Simulation summary

When a neutral missing nitrogen atom in TaN (P-62m) (simulation box of 36 atoms) is calculated with TPSS, the density of states within about 0.4 eV of the Fermi level is 0.191 states/eV per atom.

We ran r2SCAN on a (110) slab of TiTaGe$_2$Si$_2$ (F222) (slab thickness = 8.5 Å) and found that its work function is 4.21 eV.